Calculated properties

compound	symmetry	method	result
Cs2YbMgBi2	P-4m2	r²SCAN+rVV10	electron mass (in the ab plane) 0.37 m_e; electron mass (along c) 0.64 m_e
Cs4Ag3SrF12	Im-3m	HSE06 hybrid DFT	sizes of the largest moments within atomic spheres (Ag) 0.62 μB; sizes of the largest moments within atomic spheres (F) 0.10 μB
TaGa2	Cmcm, #63	r2SCAN meta-GGA	interband ε2 (3 eV) 17; interband ε2 (5 eV) 18
Cu5Au	Cm, #8	r2SCAN meta-GGA	shear modulus 44.3 GPa; Young's modulus 121 GPa; Poisson ratio 0.37; density 11.3 g/cm³; hydrostatic bulk modulus 157 GPa; universal anisotropy index 1.1